Computed values

Q: What does r²SCAN shifted to the HSE06 gap give for LiAsTeO6 in P-31c?
A: The RI (long-wavelength limit) is 1.84, the ion-clamped dielectric constant is 3.40, the refractive index n (λ = 589 nm) is 1.87, the long-wavelength refractive-index anisotropy is 0.103, the optical birefringence at 589 nm is 0.108 and the reciprocal dispersive power is 47.

Task: estimate the r²SCAN+U+rVV10 shifted to the HSE06 gap result for Tl$_2$CdMnBr$_6$ in R$\bar{3}$, #148.
Answer: RI (long-wavelength limit) 2.10, ion-clamped dielectric constant 4.42, refractive index n (λ = 589 nm) 2.18, long-wavelength refractive-index anisotropy 0.043, optical birefringence at 589 nm 0.048 and reciprocal dispersive power 18

Q: What does r²SCAN+rVV10 shifted to the HSE06 gap give for Hg2CdS3 in Cc?
A: The RI (long-wavelength limit) is 2.72, the ion-clamped dielectric constant is 7.42, the refractive index n (λ = 589 nm) is 2.72, the long-wavelength refractive-index anisotropy is 0.008, the optical birefringence at 589 nm is 0.012 and the direct optical absorption onset E$_{onset}$ at 1 μm⁻¹ is 0.97 eV.

Q: What does r²SCAN shifted to the HSE06 gap + SOC give for Ca$_4$Bi$_2$Te in I$\bar{4}$2d, #122?
A: The RI (long-wavelength limit) is 3.20, the ion-clamped dielectric constant is 10.2, the refractive index n (λ = 589 nm) is 3.80, the long-wavelength refractive-index anisotropy is 0.032, the optical birefringence at 589 nm is 0.036 and the direct optical absorption onset E$_{onset}$ at 1 μm⁻¹ is 1.36 eV.

Q: What does r²SCAN+rVV10 shifted to the HSE06 gap give for C$_{13}$H$_{19}$NO$_7$ in P2$_1$, #4?
A: The RI (long-wavelength limit) is 1.66, the ion-clamped dielectric constant is 2.76, the refractive index n (λ = 589 nm) is 1.69, the long-wavelength refractive-index anisotropy is 0.216, the optical birefringence at 589 nm is 0.250 and the reciprocal dispersive power is 31.

Task: estimate the r²SCAN shifted to the HSE06 gap result for RbMnZnH$_6$ in P$\bar{6}$m2, #187.
Answer: RI (long-wavelength limit) 2.09, ion-clamped dielectric constant 4.36, refractive index n (λ = 589 nm) 3.23, long-wavelength refractive-index anisotropy 0.409, optical birefringence at 589 nm 1.873 and direct optical absorption onset E$_{onset}$ at 1 μm⁻¹ 2.12 eV

Task: estimate the r²SCAN+U shifted to the HSE06 gap result for CuTi$_3$Sn$_2$(PO$_4$)$_6$ in P1, #1.
Answer: RI (long-wavelength limit) 1.78, ion-clamped dielectric constant 3.19, refractive index n (λ = 589 nm) 1.81, long-wavelength refractive-index anisotropy 0.030, optical birefringence at 589 nm 0.032 and reciprocal dispersive power 37

Task: estimate the r²SCAN+U shifted to the HSE06 gap result for TiVO3 in R3c.
Answer: RI (long-wavelength limit) 2.99, ion-clamped dielectric constant 8.97, refractive index n (λ = 589 nm) 3.43, long-wavelength refractive-index anisotropy 0.089, optical birefringence at 589 nm 0.352 and direct optical absorption onset E$_{onset}$ at 1 μm⁻¹ 1.67 eV

Q: What does r²SCAN+U shifted to the HSE06 gap give for low-temperature tetragonal Pr$_2$NiO$_4$?
A: The RI (long-wavelength limit) is 2.13, the ion-clamped dielectric constant is 4.53, the refractive index n (λ = 589 nm) is 2.18, the long-wavelength refractive-index anisotropy is 0.072, the optical birefringence at 589 nm is 0.075 and the reciprocal dispersive power is 32.

Q: What does r²SCAN+U+rVV10 shifted to the HSE06 gap give for K2VCl4F in P4/mmm?
A: The RI (long-wavelength limit) is 1.65, the ion-clamped dielectric constant is 2.72, the refractive index n (λ = 589 nm) is 1.67, the long-wavelength refractive-index anisotropy is 0.099, the optical birefringence at 589 nm is 0.111 and the reciprocal dispersive power is 35.

Task: estimate the r²SCAN shifted to the HSE06 gap result for BaY$_2$ZnS$_5$ in I4/mcm, #140.
Answer: RI (long-wavelength limit) 2.49, ion-clamped dielectric constant 6.19, refractive index n (λ = 589 nm) 2.63, long-wavelength refractive-index anisotropy 0.019, optical birefringence at 589 nm 0.036 and direct optical absorption onset E$_{onset}$ at 1 μm⁻¹ 2.91 eV

Q: What does r²SCAN shifted to the HSE06 gap give for CuAl$_2$Cr$_3$Se$_8$ in R3m, #160?
A: The RI (long-wavelength limit) is 3.04, the ion-clamped dielectric constant is 9.23, the refractive index n (λ = 589 nm) is 3.93, the long-wavelength refractive-index anisotropy is 0.017, the optical birefringence at 589 nm is 0.758 and the direct optical absorption onset E$_{onset}$ at 1 μm⁻¹ is 1.81 eV.

Task: estimate the r²SCAN+U shifted to the HSE06 gap result for weberite Na$_2$NiGaF$_7$.
Answer: RI (long-wavelength limit) 1.43, ion-clamped dielectric constant 2.03, refractive index n (λ = 589 nm) 1.43, long-wavelength refractive-index anisotropy 0.007, optical birefringence at 589 nm 0.007 and reciprocal dispersive power 81

Task: estimate the r²SCAN shifted to the HSE06 gap result for NaCuZrSe3 in Pnma.
Answer: RI (long-wavelength limit) 2.83, ion-clamped dielectric constant 8.02, refractive index n (λ = 589 nm) 3.32, long-wavelength refractive-index anisotropy 0.368, optical birefringence at 589 nm 0.650 and direct optical absorption onset E$_{onset}$ at 1 μm⁻¹ 1.19 eV

Q: What does r²SCAN shifted to the HSE06 gap give for TbY4N5 in I4/mmm?
A: The RI (long-wavelength limit) is 2.95, the ion-clamped dielectric constant is 8.67, the refractive index n (λ = 589 nm) is 2.99, the long-wavelength refractive-index anisotropy is 0.005, the optical birefringence at 589 nm is 0.011 and the direct optical absorption onset E$_{onset}$ at 1 μm⁻¹ is 1.38 eV.

Q: What does r²SCAN+rVV10 shifted to the HSE06 gap give for MgSbSe2Br in C2/m?
A: The RI (long-wavelength limit) is 2.80, the ion-clamped dielectric constant is 7.84, the refractive index n (λ = 589 nm) is 3.17, the long-wavelength refractive-index anisotropy is 0.426, the optical birefringence at 589 nm is 0.674 and the direct optical absorption onset E$_{onset}$ at 1 μm⁻¹ is 2.39 eV.

Q: What does r²SCAN+U shifted to the HSE06 gap give for K3MnO4 in P213?
A: The RI (long-wavelength limit) is 1.75, the ion-clamped dielectric constant is 3.06, the refractive index n (λ = 589 nm) is 1.79, the reciprocal dispersive power is 23, the direct optical absorption onset E$_{onset}$ at 1 μm⁻¹ is 3.79 eV and the computed onset energy in excess of the band gap E$_g$ is 0.06 eV.

Task: estimate the r²SCAN+rVV10 shifted to the HSE06 gap result for GdSeI in Pmmn, #59.
Answer: RI (long-wavelength limit) 2.28, ion-clamped dielectric constant 5.20, refractive index n (λ = 589 nm) 2.43, long-wavelength refractive-index anisotropy 0.102, optical birefringence at 589 nm 0.147 and reciprocal dispersive power 11

Task: estimate the r²SCAN+rVV10 shifted to the HSE06 gap result for monoclinic MnSb$_2$S$_4$.
Answer: RI (long-wavelength limit) 3.07, ion-clamped dielectric constant 9.42, refractive index n (λ = 589 nm) 3.61, long-wavelength refractive-index anisotropy 0.323, optical birefringence at 589 nm 0.420 and direct optical absorption onset E$_{onset}$ at 1 μm⁻¹ 2.19 eV

Q: What does r²SCAN shifted to the HSE06 gap give for Ba$_2$RhF$_8$ in C2/m, #12?
A: The RI (long-wavelength limit) is 1.57, the ion-clamped dielectric constant is 2.48, the refractive index n (λ = 589 nm) is 1.60, the long-wavelength refractive-index anisotropy is 0.081, the optical birefringence at 589 nm is 0.099 and the direct optical absorption onset E$_{onset}$ at 1 μm⁻¹ is 2.37 eV.

Task: estimate the r²SCAN shifted to the HSE06 gap result for GdSb$_5$O$_{12}$ in R$\bar{3}$m, #166.
Answer: RI (long-wavelength limit) 1.99, ion-clamped dielectric constant 3.95, refractive index n (λ = 589 nm) 2.03, long-wavelength refractive-index anisotropy 0.005, optical birefringence at 589 nm 0.002 and reciprocal dispersive power 32

Q: What does r²SCAN+rVV10 shifted to the HSE06 gap give for CsRb$_2$AsS$_4$ in I$\bar{4}$2m, #121?
A: The RI (long-wavelength limit) is 1.85, the ion-clamped dielectric constant is 3.44, the refractive index n (λ = 589 nm) is 1.91, the long-wavelength refractive-index anisotropy is 0.021, the optical birefringence at 589 nm is 0.022 and the reciprocal dispersive power is 21.

Task: estimate the r²SCAN+rVV10 shifted to the HSE06 gap result for C$_{26}$H$_{38}$N$_4$O$_8$P$_2$ in P$\bar{1}$, #2.
Answer: RI (long-wavelength limit) 1.77, ion-clamped dielectric constant 3.13, refractive index n (λ = 589 nm) 1.83, long-wavelength refractive-index anisotropy 0.327, optical birefringence at 589 nm 0.392 and reciprocal dispersive power 17

Task: estimate the r²SCAN shifted to the HSE06 gap result for FeRuP$_4$ in P2/m, #10.
Answer: RI (long-wavelength limit) 3.89, ion-clamped dielectric constant 15.2, refractive index n (λ = 589 nm) 4.33, long-wavelength refractive-index anisotropy 0.295, optical birefringence at 589 nm 0.602 and direct optical absorption onset E$_{onset}$ at 1 μm⁻¹ 1.78 eV